Simulation summary

| Formula | Symmetry | Functional | Result |
|---|---|---|---|
| orthorhombic Pr$_2$Tb$_3$Si$_4$ | Pnma | r²SCAN | density 6.52 g/cm³; energy above competing phases -28 meV/atom; states at Fermi level 0.67 per eV per atom |
| (010)-oriented orthorhombic Ca$_3$PbTe$_4$ surface | Cmmm | r²SCAN+rVV10 | surface energy 0.43 J/m2 |